Formula  Space group  Case  Method  Remark  Result
low-density a-InGaZnO4 model with ρ = 5.53 g·cm⁻³  -  O atom (bonded to 2 Ga and 1 Zn at 1.82 to 2.01 Å), defect-free, quenched sample 6  LAK on r2SCAN geometries  such values missed their lab check; a learned potential made the glass  C_Q(¹⁷O) 4.43 MHz
isolated system of one neutral sulfur atom and one neutral vanadium atom  -  lowest electronic state found, relative to the separate atoms  scalar-relativistic CCSD(T)  not checked against measurements  interaction energy at a separation of 1.3 Å 15.64 eV; interaction energy at a separation of 1.4 Å 8.290 eV; interaction energy at a separation of 1.5 Å 3.467 eV; interaction energy at a separation of 1.6 Å 0.219 eV; interaction energy at a separation of 1.8 Å -3.223 eV
Pt vacancy on Al-terminated fluorite PtAl2(111)  -  ideal cut, lowest-energy termination  PBEsol + transition-state theory with r2SCAN vibrations  the same calculation in r2SCAN missed its lab check on pure metals' adatoms  log10 of the defect diffusion coefficient in cm²/s at 300 °C -19.8; base-10 logarithm of the surface mass-transport coefficient δD in cm³ s⁻¹ at 100 °C, stoichiometric material -55.8; base-10 logarithm of the surface mass-transport coefficient δD in cm³ s⁻¹ at 300 °C, stoichiometric material -39.2; base-10 logarithm of the surface mass-transport coefficient δD in cm³ s⁻¹ at 400 °C, stoichiometric material -34.5
amorphous SiO2 surface bearing 4.1 OH groups per nm²  -  HfI4 adsorbed on a full inhibitor layer of (dimethylamino)trimethylsilane (bound by SiMe3(NMe2) + H* → SiC3H9* + C2H7N; 2.8 per nm²), less one molecule per cell,, 1.45 nm² cell  rev-vdW-DF2//r2SCAN+rVV10  not checked against measurements; one patch of a glass that a learned potential made; the slab has a lower form  adsorption energy of the intact molecule, negative when bound -0.48 eV
amorphous gallium zinc oxide with an atomic Ga:Zn ratio of 5:1  -  O atom (bonded to 3 Ga; 3.67 Å from the defect) at interstitial H (charge +1; as a hydroxyl; nearest metals Ga at 2.4 Å, Ga at 2.6 Å, Ga at 2.6 Å, Ga at 2.8 Å and Ga at 3.4 Å)  r2SCAN  not checked against measurements; a learned potential made the glass; includes a lasting rearrangement of the glass; without the cell's charged background, about 0.2 eV higher per unit of positive charge; with the core hole its sign may differ  initial-state O 1s binding energy relative to the average for oxygen in the defect-free film 0.79 eV; defect-induced initial-state shift in the O 1s binding energy of the same atom -0.03 eV
gas-phase dissociative ionization e⁻ + SiMe2(OMe) → SiMe(OMe)⁺ + CH3 + 2 e⁻  -  -  B2GP-PLYP-D3(BJ)//ωB97X-D3(BJ)  not checked against measurements  thermochemical threshold at 0 K 9.98 eV
O vacancy with added F near the interface of HfO2/SiO2 on Si0.75Ge0.25(001) strained to Si  -  0.1 Å into the amorphous SiO2 from interface 1, the upper (001) face of Si0.75Ge0.25 against SiO2  HISS  one site in one model; not checked against measurements  dissociation energy for release of a free F atom, defect charge q = 0 in both initial and final states 3.88 eV; dissociation energy for release of a free F atom, defect charge q = -1 in both initial and final states 6.40 eV; energy cost of removing the bound F as a free atom with the Fermi energy at the valence band edge E_v of Si0.75Ge0.25 4.79 eV; F removal energy referenced to the free atom at E_F = (E_c + E_v)/2 of Si0.75Ge0.25 (positive if bound) 4.20 eV; F binding energy E_b (free-atom reference, positive if bound, E_F at the Si0.75Ge0.25 CBM) 4.41 eV
dissociation of adsorbed C6H6 into adsorbed cyclo[CCHCHCHCHCH] and adsorbed H on W(110)  -  -  harmonic transition-state theory on RPBE//rev-vdW-DF2  -  log10 k_fwd (s⁻¹) at 200 °C 5.3; log10 k_fwd (s⁻¹) at 300 °C 6.7; log10 k_fwd (s⁻¹) at 400 °C 7.7; log10 of the reverse rate constant in s⁻¹ at 300 °C, per site at unit coverages 5.6; common logarithm of the reaction probability per molecule striking the surface from the gas at 300 °C -1.3
a shorted capacitor of polar (Pca21) ZrO2 (111) between Ir(111) electrodes  -  6 cation planes thick, fcc Ir strained to fit the film, abrupt single-domain model, polarization counted from cubic fluorite  LDA on r2SCAN+rVV10 geometries  the same calculation in r2SCAN+rVV10 missed its lab check; includes any change in the interface's bonding  Δφ_Bn on switching P from pointing toward the electrode to pointing away from it -0.18 eV
H_fcc/Ru(0001) at θ_H = 1  -  surface Ru atom (bonded to 2 H and 9 Ru, and to O of the adsorbate; level with the adsorbate-free surface's top heavy atom; one of 3 alike) beside reacted CF3COOH (turned into C2H2F3O2 (with H from the slab, on Ru)), coverage 0.99 per nm²  r2SCAN+rVV10  other products may be lower  Ru-H bond length (min) 1.88 Å; maximum bond distance r_max(Ru–H) 1.90 Å; shortest Ru–Ru bond length 2.61 Å; maximum Ru–Ru bond length 2.74 Å; d(Ru–O_ads) 2.19 Å
TaCl5 adsorbed on bare NiSi(010), in the setting Pnma, whose b is the shortest axis  -  coverage 0.89 per nm², intact  rev-vdW-DF2  may include a relaxation of the slab itself; the thin slab distorts; the surface is metastable, as it has a lower form; at best metastable, as a reacted form is lower in r2SCAN+rVV10  shortest Ta-Ni bond length between adsorbate and surface 2.59 Å
gaseous Bi(NH2)3  -  name: triamidobismuth  PBE0-D3(BJ)//ωB97X-D3(BJ)  not checked against measurements  vertical ionization potential 8.20 eV; adiabatic ionization energy 7.95 eV
CH3N(CH)CH2CN(CH3)CH3 adsorbate on Co(0001)  -  -  optB88-vdW//rev-vdW-DF2  the same calculation in rev-vdW-DF2 missed its lab check  reaction energy to form it from the gases CH4, NH3 and H2 5.85 eV
HfO2 (polar orthorhombic Pca2₁) doped with Sr on 3.12% of the cation sublattice and charge-balanced by vacancies on 1.56% of O sites  -  (001) film at 0% biaxial strain, one quasi-random Hf31SrO63 cell  r2SCAN+rVV10  -  average transverse effective charge Z*_T of Sr 2.65 e; average transverse effective charge Z*_T of Hf 5.17 e; average transverse effective charge Z*_T of O -2.59 e
amorphous oxide with a metal composition of In:Ga:Zn = 1:1:2  -  O atom (bonded to 2 In, 1 Ga and 1 Zn; 2.84 Å from the defect) at an O vacancy (charge +2; the missing O was bonded to 1 In, 1 Ga and 2 Zn; nearest metals Zn at 2.4 Å, In at 2.5 Å, Zn at 2.7 Å, Zn at 2.9 Å and Ga at 3.0 Å)  HSE06 on r2SCAN geometries  such values missed their lab check; a learned potential made the glass; includes a lasting rearrangement of the glass; the sign means little, as η is near 1  C_Q(¹⁷O) -2.55 MHz
gas-phase reaction SiH3(OtBu) → SiH2 + tBuOH  -  -  ωB97M-V//PBE0-D3(BJ) in PySCF  not checked against measurements  ΔH‡ (298 K), one step 312.9 kJ/mol
amorphous indium zinc oxide with an atomic In:Zn ratio of 1:2  -  O atom (neighbours Zn at 2.05 Å (which has 4 O), In at 2.14 Å (3 O), In at 2.20 Å (6 O), In at 2.36 Å (6 O); 4.83 Å from the defect) at an O vacancy holding one H (charge 0; as H on metal; the missing O was bonded to 4 Zn; nearest metals Zn at 1.7 Å, Zn at 1.8 Å, Zn at 2.3 Å, Zn at 3.2 Å and Zn at 3.4 Å)  LAK on r2SCAN geometries  a learned potential made the glass; this form is never the stable one in HSE06  integrated s spin density within the atom's PAW sphere 0.005 electrons; p spin population ρ_p inside the atom's PAW sphere 0.077 electrons
the gas-phase reaction ZnCl(NMe2) → Zn(NMe2) + Cl  -  -  CCSD(T)//PBE0-D3(BJ)  -  bond dissociation enthalpy (BDE) at 298 K 448.9 kJ/mol
amorphous oxide with a metal composition of In:Ga:Zn = 3:1:2  -  Ga atom (bonded to 5 O at 1.87 to 2.11 Å), defect-free, quenched sample 1  HSE06 on r2SCAN geometries  such values missed their lab check; a learned potential made the glass  ⁷¹Ga quadrupole coupling constant (C_Q) -15.3 MHz
clean Mo(110)  -  reaction [C4H9S]* + Ru(tmm)(CO)3 → [C4H9S]Ru(tmm)(CO)2* + CO (Ru(tmm)(CO)3 = tricarbonyl(trimethylenemethane)ruthenium) at a full inhibitor layer of butanethiol (bound by BuSH → C4H9S* + ½ H2; 5.9 per nm²), 1.54 nm² cell, gas at 10 Pa  transition-state theory on rev-vdW-DF2//r2SCAN+rVV10  not checked against measurements; from a constrained structure, not a true saddle; other bonds change too; with estimated vibrations  common logarithm of the forward reaction rate coefficient (per second, from the adsorbed state) at 250 °C -23.1
beta-WB  Cmcm  (101) top surface, current along [10-1], single crystal with fully diffuse surfaces  r2SCAN + a Boltzmann size-effect model  not checked against measurements; its bulk resistivity comes from a calculation that missed its lab check  295 K resistivity of a square nanowire, 5 nm × 5 nm cross-section 27.2 μΩ cm; 295 K resistivity of a square nanowire, 10 nm × 10 nm cross-section 20.3 μΩ cm; 295 K resistivity of a square nanowire, 20 nm × 20 nm cross-section 16.9 μΩ cm
bare CoSi2(111) slab whose topmost trilayer is Si–Co–Si  -  C atom (in C3H10AlN; bonded to 3 H and N; one of 3 alike) of reacted AlH3(NMe3) (split into C3H11AlN (on Co and Si) and H (on Co)), coverage 0.91 per nm²  PBEsol ΔSCF on r2SCAN+rVV10 geometries  its lab check passed, but had no case like this; other products may be lower; the hole is probably overscreened in this small cell  Fermi-referenced C 1s XPS binding energy calibrated to a single measured peak 286.74 eV
hydroxylated monoclinic HfO2(-111), with 2.3 terminal OH and 2.3 bridging OH per nm²  -  band of the O-H stretch of hydrogen-bonded OH bonded to two Hf (the highest in wavenumber of 3 such; one mode per cell) at the reacting site after the step (O)2HfCl2* + H2O → (O)2HfCl(OH)* + HCl (earlier: HfCl4 binds at O-H and loses Cl as HCl, then the grafted group loses Cl as HCl to another O-H), 1.3 nm² cell  PBEsol  not checked against measurements; the product may have lower forms; rough, from few k-points  total in-plane IR intensity per cell (both components added) 1200 km/mol
am-Ga2O3  -  O atom (bonded to 3 Ga at 1.82 to 1.90 Å), defect-free, quenched sample 2  HSE06 on r2SCAN geometries  such values missed their lab check; a learned potential made the glass  C_Q(¹⁷O) 5.45 MHz